First-principles data

With DFT (PBEsol), we obtain for Fe$_{2}$AsCl (space group R3m) a theoretical density of 6.181 g/cc, a nearest-neighbor distance averaged over all atoms of 2.277 Å, a unit-cell parameter a of 2.997 Å, a unit-cell edge length c of 23.01 Å and a ⟨d$_{NN}$⟩ (Cl site, 4-fold coordination) of 2.312 Å. With DFT (r2SCAN), we obtain for intermetallic La$_{4}$ZnAg$_{2}$Ga (space group R3m) (R3m ordered phase, 75% dissimilar pairs) a theoretical density of 6.893 g/cc, a nearest-neighbor distance averaged over all atoms of 3.252 Å, a unit-cell parameter a of 5.360 Å and a unit-cell edge length c of 52.66 Å. With DFT (r2SCAN), we obtain for potassium manganese fluoride (KMn$_{2}$F$_{7}$) (space group Cmmm) (remark: doubtful) a theoretical density of 3.416 g/cc, a nearest-neighbor distance averaged over all atoms of 1.965 Å, a cell parameter along the b axis of 11.82 Å, a unit-cell edge length c of 3.796 Å and a ⟨d$_{NN}$⟩ (Mn site, 7-fold coordination) of 2.064 Å. Calculations on Sc$_{2}$V$_{2}$SiGe (space group I4mm) with DFT (r2SCAN) yield a theoretical density of 4.809 g/cc, a nearest-neighbor distance averaged over all atoms of 2.635 Å, a unit-cell parameter a of 3.740 Å, a unit-cell edge length c of 14.45 Å and a d$_{avg}$ (Sc site to first-shell neighbours) of 2.991 Å. With DFT (r2SCAN), we obtain for intermetallic BaSrAu$_{2}$Sn (space group Cm) a theoretical density of 8.459 g/cc, a nearest-neighbor distance averaged over all atoms of 3.049 Å, a unit-cell parameter a of 17.14 Å, a cell parameter along the b axis of 6.448 Å, a unit-cell edge length c of 9.379 Å and a ∠(a, c) of the conventional cell of 123.1 deg. With DFT (r2SCAN), we obtain for intermetallic Nb$_{3}$CuFe$_{2}$ (space group P4/mmm) a theoretical density of 8.521 g/cc, a nearest-neighbor distance averaged over all atoms of 2.663 Å, a unit-cell parameter a of 3.122 Å, a unit-cell edge length c of 9.075 Å and a ⟨d$_{NN}$⟩ (Cu site, 8-fold coordination) of 2.692 Å. Calculations on CuSiF6 (space group P-31c) with DFT (r2SCAN) yield a theoretical density of 4.073 g/cc, a nearest-neighbor distance averaged over all atoms of 1.737 Å, a unit-cell parameter a of 4.701 Å, a unit-cell edge length c of 8.762 Å and a ⟨d$_{NN}$⟩ (Si site, 6-fold coordination) of 1.696 Å. Calculations on Mo2RuNiSi2 (space group F-43m) with DFT (r2SCAN) yield a theoretical density of 7.373 g/cc, a nearest-neighbor distance averaged over all atoms of 2.437 Å and a unit-cell parameter a of 11.37 Å.